tetragonal intermetallic FeCo2Ni (P4/mmm, no. 123); r2SCAN; optical absorption per unit volume of a small spherical particle in water between 400 and 700 nm 14 μm²/μm³; optical absorption per unit volume of a small spherical particle in water between 700 and 1350 nm 4.8 μm²/μm³
cubic intermetallic Mg3Ti2Al18 (Fd-3m, no. 227); r2SCAN; optical absorption per unit volume of a small spherical particle in water between 400 and 700 nm 8.2 μm²/μm³; optical absorption per unit volume of a small spherical particle in water between 700 and 1350 nm 2.3 μm²/μm³
monoclinic intermetallic Zr2Au4Zn3 (C2/m, no. 12); r2SCAN; optical absorption per unit volume of a small spherical particle in water between 400 and 700 nm 15 μm²/μm³; optical absorption per unit volume of a small spherical particle in water between 700 and 1350 nm 5.3 μm²/μm³
orthorhombic intermetallic Au5Zn3 (Cmmm, no. 65); r2SCAN; optical absorption per unit volume of a small spherical particle in water between 400 and 700 nm 21 μm²/μm³; optical absorption per unit volume of a small spherical particle in water between 700 and 1350 nm 1.9 μm²/μm³
tetragonal intermetallic Sc4Ni3Al16 (P4/mmm, no. 123); r2SCAN; optical absorption per unit volume of a small spherical particle in water between 400 and 700 nm 12 μm²/μm³; optical absorption per unit volume of a small spherical particle in water between 700 and 1350 nm 4.4 μm²/μm³
Y4Pd12In (Im-3m); r2SCAN; optical absorption per unit volume of a small spherical particle in water between 400 and 700 nm 14 μm²/μm³; optical absorption per unit volume of a small spherical particle in water between 700 and 1350 nm 4.3 μm²/μm³
monoclinic intermetallic La4NiPt2 (C2/m, no. 12); r2SCAN; optical absorption per unit volume of a small spherical particle in water between 400 and 700 nm 21 μm²/μm³; optical absorption per unit volume of a small spherical particle in water between 700 and 1350 nm 6.3 μm²/μm³
tetragonal intermetallic NiPt5 (P4/mmm, no. 123); r2SCAN; optical absorption per unit volume of a small spherical particle in water between 400 and 700 nm 12 μm²/μm³; optical absorption per unit volume of a small spherical particle in water between 700 and 1350 nm 2.4 μm²/μm³
orthorhombic W3CrB2 (tungsten chromium boride) (Fmm2, no. 42); r2SCAN; optical absorption per unit volume of a small spherical particle in water between 400 and 700 nm 11 μm²/μm³; optical absorption per unit volume of a small spherical particle in water between 700 and 1350 nm 4.1 μm²/μm³
Ba2PdGa (R3m); r2SCAN+rVV10; optical absorption per unit volume of a small spherical particle in water between 400 and 700 nm 42 μm²/μm³; optical absorption per unit volume of a small spherical particle in water between 700 and 1350 nm 6.9 μm²/μm³
tetragonal Sr2ScPd7P3 (strontium scandium palladium phosphide) (I-4m2, no. 119); r2SCAN; optical absorption per unit volume of a small spherical particle in water between 400 and 700 nm 21 μm²/μm³; optical absorption per unit volume of a small spherical particle in water between 700 and 1350 nm 6.5 μm²/μm³
tetragonal CaLa4Te5 (calcium lanthanum telluride) (I4/mmm, no. 139); r2SCAN+rVV10; optical absorption per unit volume of a small spherical particle in water between 400 and 700 nm 14 μm²/μm³; optical absorption per unit volume of a small spherical particle in water between 700 and 1350 nm 25 μm²/μm³
tetragonal ordered Hf0.5Zr1.5Pt (P4mm, no. 99); r2SCAN; optical absorption per unit volume of a small spherical particle in water between 400 and 700 nm 14 μm²/μm³; optical absorption per unit volume of a small spherical particle in water between 700 and 1350 nm 4.3 μm²/μm³
tetragonal V4Mn5Si (vanadium manganese silicide) (P4/mmm, no. 123); r2SCAN; optical absorption per unit volume of a small spherical particle in water between 400 and 700 nm 10 μm²/μm³; optical absorption per unit volume of a small spherical particle in water between 700 and 1350 nm 5.3 μm²/μm³
VPt (P4/mmm); r2SCAN; optical absorption per unit volume of a small spherical particle in water between 400 and 700 nm 8.8 μm²/μm³; optical absorption per unit volume of a small spherical particle in water between 700 and 1350 nm 3.7 μm²/μm³
tetragonal intermetallic Ti4Ir5Ga (P4/mmm, no. 123); r2SCAN; optical absorption per unit volume of a small spherical particle in water between 400 and 700 nm 8.9 μm²/μm³; optical absorption per unit volume of a small spherical particle in water between 700 and 1350 nm 5.1 μm²/μm³